Simulation summary

crystal	space group	method	electronic DOS in a window of about ±0.2 eV centered on the Fermi energy [states/eV per atom]	mean carrier speed at the Fermi energy [10⁵ m/s]
Mo2SnGe	R3m	r²SCAN+rVV10	0.745	3.921